Calculated properties

formula & space group & system & theory & remark & CBM effective mass [m_0] & observed \\
\hline
In₂Ga₄Se₃S₃ & - & free-standing 2D crystal, uniaxially strained by +3% along a shortest lattice vector & PBE & - & 0.21 & - \\
CsNaCl₂ & Cmcm & - & revPBE+D3(BJ) & - & 0.43 & - \\
Ge₂As₂Te₅ & P-3m1 & +1.2% (0001) biaxial strain & r2SCAN+rVV10 & doubtful: the gap is so narrow that the bands may be inverted & 0.07 & - \\
SrGa₂As₂ & P2₁/c & -3% (001) biaxial strain & PBEsol & - & 0.28 & - \\
Rb₅AuSe₃ & P-62m & - & r2SCAN+D3(BJ) & - & 0.30 & - \\
Rb₃Ge₃Br₂ClI₆ & Cm & -1.5% (001) biaxial strain & PBE & - & 0.09 & - \\
InGaZnO₄ & R3m & - & RPBE & - & 0.19 & InGaZnO4 (amorphous): electron mass 0.34 m_e \\
GaAlP₂ & P3m1 & - & PBE & doubtful: the k-points may have missed a band edge, or a crossing of bands & 0.15 & - \\
Ge₄SSeTe₂ & Pm & - & LDA & doubtful & 0.22 & - \\
InAlP₂ & P3m1 & uniaxially strained by +2% along [1-100] & LDA & - & 0.38 & - \\
Y₂AlBN₄ & Cm & 5 GPa & PBE & - & 0.39 & - \\
Al₄N₃F₃ & C2 & +1% (001) biaxial strain & PBE & - & 0.34 & - \\
SnGa₄Se₇ & Pc & uniaxially strained by +0.5% along [001] & PBEsol & - & 0.25 & - \\
Cs4Cl3Br & Pmmm & - & LDA & - & 0.50 & - \\
InGaSe₂ & P-6m2 & - & LDA & doubtful: the gap is so narrow that the bands may be inverted & 0.06 & - \\
YSc₂GaN₄ & Cm & - & PBE & doubtful & 0.34 & - \\